Simulation summary

## BaSrZrTiO₆ (F-43m)
rSCAN results
remark: doubtful: it includes the strain energy of another functional's geometry
energy of mixing from Ba2ZrTiO6 and Sr2ZrTiO6 in the Fm-3m structure: 4.930 meV/atom